DFT results

LDA run on Ta2Nb3N5 (C2/m) (remark: doubtful: it includes the strain energy of another functional's geometry) finished: formation energy = -1.6 eV atom⁻¹
PBEsol run on Fe2Co4InSi (R-3m) (remark: doubtful: it includes the strain energy of another functional's geometry) finished: formation energy = -0.1 eV atom⁻¹